compound; space group; system; theory; remark; result
β-Si3N4(0001) covered with NH2 (6.0 nm⁻²) and NH (6.0 nm⁻²); -; "band of the rock of NH2 bonded to Si (the 2nd highest in wavenumber of 3 such; one mode per cell) at the reacting site after the step N-HfCl(NH2)2* + NH3 → N-Hf(NH2)3* + HCl (earlier: HfCl4 binds at N-H and loses Cl as HCl, then NH3 replaces the grafted group's Cl with NH2, releasing HCl (twice)), 1.5 nm² cell"; rev-vdW-DF2; "not checked against measurements; the product may have lower forms"; IR band intensity per simulation cell (electric field along the surface normal) 2.1 km/mol
amorphous mixed oxide of indium, gallium and zinc in the atomic proportions 3:1:1; -; "In atom (bonded to 6 O; 3.97 Å from the defect) at an O vacancy (charge 0; the missing O was bonded to 4 In; nearest metals In at 1.9 Å, In at 2.3 Å, In at 2.6 Å, In at 2.6 Å and In at 2.8 Å)"; r2SCAN; "such values missed their lab check, which had only other elements; a learned potential made the glass; it may ionize in a larger cell"; "¹¹⁵In C_Q -178 MHz; η (EFG) 0.64"
Q³ α-cristobalite SiO2(101) surface (4.9 SiOH nm⁻²); -; loss peak (mostly the O-H stretch of hydrogen-bonded OH bonded to Si) in the infrared difference spectrum (after less before, reacting groups only, field normal to the surface, 20 cm-1 line width) of the step Zn-O-H* + HfCl4 → Zn-O-HfCl3* + HCl (earlier: ZnMe2 binds at O-H and loses Me as CH4, then H2O replaces the grafted group's Me with OH, releasing CH4), 1.6 nm² cell; r²SCAN+rVV10; "not checked against measurements; the product may have lower forms"; decrease in IR intensity per cell (single-line equivalent, matched by peak height) 320 km/mol
monoclinic-phase HfO2(001) capacitor with Ti3AlC(001) electrodes; -; "Hf atom (bonded to 1 N at 2.06 Å and 5 O at 2.09 to 2.41 Å; bonded to the added N; 2.9 Å into the monoclinic HfO2(001) from the electrode's outer plane) at N on O's site (1.7 Å into the monoclinic HfO2(001) from the electrode's outer plane) in a stack"; PBEsol ΔSCF on r²SCAN geometries; "atoms' shifts narrowly missed their lab check; one small model of the interface; atoms move off their sites; the stack's own moments are left out; without the defect, a final state screened by an electron from the metal, up to 1 eV under the poorly screened one; a final state screened by an electron from the metal, up to 1 eV under the poorly screened one; the frozen core made Hf's shifts 21% too large in test molecules"; "change in the same atom's Hf 4f binding energy on introducing the defect -0.51 eV; initial-state component of the Hf 4f CLS vs. the same atom in the defect-free cell -0.44 eV; Hf 4f ΔBE, final-state part (with defect minus without, same atom) -0.07 eV"
amorphous gallium zinc oxide with an atomic Ga:Zn ratio of 5:1; -; "O atom (bonded to 2 Ga and 1 Zn; 3.43 Å from the defect) at an O vacancy holding two H (charge +2; as one H on metal and a hydroxyl; the missing O was bonded to 2 Ga and 1 Zn; nearest metals Ga at 1.8 Å, Ga at 2.1 Å, Zn at 2.5 Å, Ga at 2.9 Å and Ga at 3.1 Å)"; LAK on r²SCAN geometries; "such values missed their lab check; a learned potential made the glass"; ¹⁷O quadrupole coupling C_Q (eQV_zz/h) -5.29 MHz
NH2 on the COD-covered Ru(0001) surface (1.3 COD nm⁻²); -; 1.59 nm² cell, cod: 1,5-cyclooctadiene; RPBE//rev-vdW-DF2; the same calculation in rev-vdW-DF2 missed its lab check on clean surfaces; formation energy (reference species: NH3(g), H2(g)) -0.03 eV
AlN (10-10) bearing one F on every topmost Al atom and one H on every topmost N atom; -; recoil ejection of N from the surface, kick along the outward normal to the N atom, which has 4 N-Al bonds to the surface and lies 2.47 Å below the highest atom, 0.93 nm² cell at 0 K; r2SCAN; not checked against measurements; vertical dissociation energy for removing a neutral nitrogen atom at fixed geometry 11.78 eV
slab model of the monoclinic ZrO2 (-111) surface (P21/c, free-standing, 6 cation layers); -; with 2 H2O taken up on each face, doped with 1 Si for Zr per 44 Å² cell, dopants in the second cation layer; r²SCAN+rVV10; "not checked against measurements; sensitive to the arrangement of H"; Δ(E_vac,near − E_vac,far) on doping (faces near to and far from the dopants) -0.58 eV
V_N near the Al2O3/Al0.25Ga0.75N(0001) interface; -; 3.5 Å into the Al0.25Ga0.75N from interface 2, the N face, (000-1), of Al0.25Ga0.75N against Al2O3, at a site bonded to 4 Ga; HISS; "one site in one model; a metastable level in HSE06; the same calculation in HSE06 missed its lab check"; "thermodynamic charge transition level ε(+2/+1) referenced to the Al0.25Ga0.75N valence band maximum 1.41 eV; thermodynamic charge transition level ε(+1/0) referenced to the Al0.25Ga0.75N valence band maximum 3.92 eV; thermodynamic charge transition level ε(0/-1) referenced to the Al0.25Ga0.75N valence band maximum 3.84 eV"
monoclinic hafnium dioxide; -; (Si(Hf) + Si(Hf)) complex, net spin 0 μB at charge 0 and 1 μB at charge -1; HSE06; "one charge is never the lowest (negative U); one vibration describes it poorly; such values missed their lab check"; "S_HR in charge state 0, from the geometry of charge state -1 52; effective phonon energy at charge 0, 0/-1 configuration coordinate 46 meV; effective phonon energy at charge -1, 0/-1 configuration coordinate 31 meV"
bare a-Al2O3 surface; -; "surface Al atom (bonded to 3 O, and to C of the adsorbate; 0.1 Å below the adsorbate-free surface's top heavy atom) beside reacted InMe3 (split into C2H6In (on O) and CH3 (on Al)), coverage 0.90 per nm²"; PBEsol ΔSCF on r²SCAN+rVV10 geometries; "its lab check passed, but had no case like this; one small patch, and a learned potential made the glass; its calibration, in a metal, may not carry over; other products may be lower"; Al 2p3/2 BE (vs. E_vac of the adsorbate-free surface, one-point calibration to experiment) 78.92 eV
the reaction SiF3I* → SiF2I* + F* on Mo/Si-terminated tetragonal MoSi2(110); -; -; rev-vdW-DF2; not checked against measurements; ΔE_r (each adsorbed species calculated separately) -0.97 eV
zinc-blende aluminum antimonide; -; W(Al), charge +1, 2 unpaired electrons, no free-carrier scattering, 1e20 defects/cm³; PBEsol (partly with r²SCAN force constants) + T-matrix and Boltzmann transport; "the same calculation in r2SCAN missed its lab check on dopants that give free carriers; the defect's scattering is probably a little low; leaves out scattering by the defect's spin or reorientation"; "reduction in lattice thermal conductivity at 300 K 57 %; defect-induced thermal resistivity at 300 K 33 m K/kW"
Hf on Si's site near the interface of monoclinic HfO2(001) on amorphous SiO2; -; 1.6 Å into the amorphous SiO2 from interface 2, at a site bonded to 4 O; TASK; "one site in one model; one charge is only metastable; includes a wider rearrangement of the stack; the same calculation in HSE06 missed its lab check"; defect level (0/-1) measured from the valence band edge of monoclinic HfO2 5.73 eV
unsupported (112) nanosheet comprising 8 cationic layers of t-Hf0.5Zr0.5O2 (P42/nmc); -; indexed on a 3.6 × 3.6 × 5.2 Å cell, Hf and Zr in alternate planes, with 1 × (O replaced by 2 F) on each face per 37 Å² cell; one-shot HSE06 on r²SCAN+rVV10 orbitals and geometries; "this method missed its lab check; it may have no barrier to the lower form; only metastable; the k-mesh can miss a band edge"; "bulk-referenced IP of the surface with the higher vacuum energy 9.80 eV; ionisation energy I from bulk E_v at the face with lower E_vac 9.59 eV"
reaction HfCpCl3(g) + Si2H6(g) → HfSi(s) + cyclo[CH(SiH3)CHCHCHCH](g) + 3 HCl(g); -; -; rev-vdW-DF2; this method missed its lab check, putting depositions too far uphill; "ΔE_rxn (electronic) 3.62 eV; reaction free energy at 200 °C with each gas at 1 bar 2.45 eV; reaction free energy at 300 °C with each gas at 1 bar 2.22 eV; reaction free energy at 400 °C with each gas at 1 bar 1.99 eV"
amorphous Ta2O5 with 4.7 OH per nm²; -; "surface Ta atom (bonded to 5 O, and to O of the adsorbate; 1.9 Å below the adsorbate-free surface's top heavy atom) beside intact adsorbed EtOH, coverage 0.79 per nm²"; r²SCAN ΔSCF on r²SCAN+rVV10 geometries; "its lab check passed, but had no case like this; one small patch, and a learned potential made the glass; the surface is metastable, as it has a lower form; its calibration, in a metal, may not carry over; less sure for a transition metal in a compound"; Ta 4f7/2 BE (vs. E_vac of the adsorbate-free surface, one-point calibration to experiment) 31.44 eV
tetragonal titania; P42/mnm; rutile-type structure, in tension along [100], other stresses relaxed; r2SCAN; past the first instability in r2SCAN; "volumetric strain at a tensile strain of 32.5% 14.4 %; volumetric strain at a tensile strain of 35% 16.0 %"
hydroxylated hexagonal La2O3(0001) with a surface OH concentration of 10.0 × 10¹⁴ cm⁻²; -; "reaction O-H* + O-AlMeCl* → (O)2AlCl* + CH4 (later ligand exchange; following O-H* + AlMe2Cl → O-AlMeCl* + CH4; the grafted Al is bonded to one O and one OH of the surface), 1.20 nm² cell"; ωB97M-V//r²SCAN+rVV10; not checked against measurements; "energy change of reaction, final state = separated products 0.78 eV; energy change of reaction to the separated products at the most favorable site identified -0.36 eV; energy change of reaction up to the adsorbed products 1.08 eV"
PtAl2; Fm-3m; Si migration by the vacancy mechanism, on Al's site, paired with a vacancy of Al; RPBE on r²SCAN geometries; the same calculation in r2SCAN missed its lab check; activation energy for diffusion with a frozen-in vacancy concentration 1.22 eV
2H-stacked WSe2 (P63/mmc) in which nitrogen substitutes for 1% of the selenium atoms (impurity density 3.2×10²⁰ cm⁻³); -; bulk layered crystal, periodic array of neutral dopants, at the undoped r2SCAN+rVV10 lattice, no spin-orbit coupling; TASK on r²SCAN+rVV10 geometries; "not checked against measurements; its carriers are neither clearly free nor bound"; "shift of the conduction band minimum on doping, referenced to the host atomic cores 0.032 eV; unfolded spectral weight of the conduction band minimum 96 %; N character of the CBM 0.1 %; minority-spin CBM minus majority-spin CBM 0.010 eV"
hydroxylated β-Ga2O3(010), with 5.8 terminal OH and 5.8 bridging OH per nm²; -; "Cl atom (bonded to Ga of the surface; accepting 3 H bonds from O) of reacted SiMe3Cl (split into C3H9Si (on O) and Cl (on Ga)), coverage 0.73 per nm²"; r²SCAN ΔSCF on r²SCAN+rVV10 geometries; "its lab check passed, but had no case like this; other products may be lower"; Cl 2p3/2 BE (vs. E_vac of the adsorbate-free surface, one-point calibration to experiment) 203.41 eV
clean Pt(111); -; ordered monolayer of the thiol C12H23F3S (R-SH → RS* + ½ H2, R = 12,12,12-trifluorododecyl), 4.28 molecules per nm², 2 per cell; BEEF-vdW on rev-vdW-DF2 geometries; "this kind of calculation missed its lab check; such changes were mostly too negative"; work function difference (coated minus uncoated) -0.31 eV
4H-silicon carbide; -; (O(C) + N(C)) complex, on the hexagonal site of C and the hexagonal site of C, net spin 0 μB at charge +3 and 1 μB at charge +2; HISS + one-dimensional multiphonon theory with HSE06 coupling; "the pair isn't bound at some charges; one vibration describes it poorly; the repulsion is overstated; such values missed their lab check badly, and real capture can be far faster"; hole capture cross section by direct multiphonon emission at 300 K for the defect in charge state +2 2e-22 cm²
fluorinated monoclinic ZrO2(-111), with 18.0 F per nm²; -; recoil ejection of F from the surface, kick along the outward normal to the F atom, which has 2 F-Zr bonds to the surface and lies 0.86 Å below the highest atom, 1.33 nm² cell at 0 K, one trajectory after a recoil of 8.146 eV; r²SCAN molecular dynamics; -; height gained by the fluorine atom after 65.6 fs 3.51 Å
HF-induced splitting of SiH2(GeH3)-OH (SiGe model cluster) at its Si–O bond under aqueous conditions; -; 3 further explicit waters, etchant at 1 mol/L, associative path; PBE0-D3(BJ)/SMD//B3LYP-D4; "this method missed its lab check; no saddle was found, so a constrained structure stands in for it"; TS3 free energy vs. free reactants (Si-O bond rupture, 25 °C) 21.8 kJ mol⁻¹
amorphous gallium zinc oxide with an atomic Ga:Zn ratio of 2:1; -; "O atom (of a hydroxyl; neighbours Zn at 1.91 Å (which has 4 O), Zn at 1.95 Å (4 O), Zn at 2.07 Å (4 O); H at 1.017 Å; 1.02 Å from the defect) at interstitial H (charge +1; as a hydroxyl; nearest metals Zn at 2.2 Å, Zn at 2.4 Å, Zn at 2.5 Å, Ga at 2.7 Å and Zn at 2.9 Å)"; r²SCAN with a full core hole; "such values missed their lab check; a learned potential made the glass"; "O K-edge NEXAFS onset shift referenced to the same atom without the defect 2.10 eV; O K-edge absorption centroid shift relative to the same atom without the defect 0.83 eV"
the aqueous cleavage of the Si-Si bond of Si(OSiH3)(SiH3)2-SiH3 (a cluster model of silicon under its native oxide) by OH⁻; -; 3 further explicit waters, etchant at 1 mol/L, associative path; r²SCAN-D4/SMD//B3LYP-D4; this method missed its lab check; "maximum Gibbs energy rise from the reactants or any minimum to a later transition state at 25 °C 29.4 kJ mol⁻¹; per-bond log10 TST rate (rate in s⁻¹) for 1 M etchant at T = 25 °C 7.6"
CdTe (F-43m) with Cu on 6.25% of the Cd sites (9.0×10²⁰ cm⁻³); -; periodic array of neutral dopants, at the undoped r2SCAN+rVV10 lattice, no spin-orbit coupling; LAK on r²SCAN geometries; not checked against measurements; Fermi energy below the valence band edge for jellium doping of the pure host to the same hole density 0.195 eV
amorphous mixed oxide of indium, gallium and zinc in the atomic proportions 2:1:1; -; "Ga atom (bonded to 4 O; 3.85 Å from the defect) at an O vacancy holding one H (charge +1; as H on metal; the missing O was bonded to 3 In; nearest metals In at 1.9 Å, In at 2.1 Å, In at 2.3 Å, In at 3.1 Å and Ga at 3.3 Å)"; r2SCAN; "such values missed their lab check; a learned potential made the glass"; "NQCC C_Q for Ga-71 11.8 MHz; η (EFG) 0.30"
amorphous In-Ga oxide (In:Ga = 1:5); -; "Ga atom (neighbours O at 1.81, 1.84, 1.85 and 1.87 Å; nearest metal Ga at 3.01 Å; 4.33 Å from the defect) at an O vacancy with one H 2.8 Å away (charge 0; as H on metal; the missing O was bonded to 1 In and 2 Ga; the metals nearest to the vacant site are Ga at 2.1 Å, In at 2.2 Å, Ga at 2.6 Å, In at 2.8 Å and Ga at 3.2 Å)"; LAK on r²SCAN geometries; "a learned potential made the glass; this form is never the stable one in HSE06"; "s-orbital spin population in the atom's PAW sphere 0.003 electrons; on-site p spin magnetisation within the PAW radius 0.003 electrons; d-orbital spin population in the atom's PAW sphere 0.001 electrons"
GaN(0001) with every outermost Ga singly capped (NH2:NH3 = 3:1), following NH2 → Br ligand exchange at 8.6 nm⁻²; -; reaction NH2(surface) + HBr(g) → Br(surface) + NH3(g), 1.05 nm² cell; r²SCAN+rVV10; "not checked against measurements; a rebuilt layer, which a real surface needn't reach; the polar slab has an unscreened field"; average reaction energy from zero to this coverage -0.63 eV